compound, case, functional, remark, desorption energy of the etch product [eV]
"α-AlF3(01-12), six-coordinated site", "reaction Al(OH)3* → Al vacancy + Al(OH)3(g) at a top Al atom (originally bonded to 6 F), 1.92 nm² cell", rev-vdW-DF2//r2SCAN+rVV10, not checked against measurements; a state may be metastable, 5.94